Calculated properties

Compound & Case & Functional & Remark & Mean static permittivity (at fixed strain) & Static permittivity normal to the film (at fixed strain) & Mean optical permittivity & Static permittivity along the long axis a (at fixed strain) & Static permittivity along b (at fixed strain) & Static permittivity along the polar axis c (at fixed strain) \\
\hline
Y-doped polar orthorhombic Hf$_{0.5}$Zr$_{0.5}$O$_{2}$ (Pca2₁) with Y on 6.25% of cation sites and charge-compensating vacancies on 1.56% of O sites & (111) film at +1% biaxial strain, one quasi-random Hf15Zr15Y2O63 cell & PBEsol & not checked against measurements & 25.5 & 24.5 & 5.24 & 21.8 & 27.3 & 27.4 \\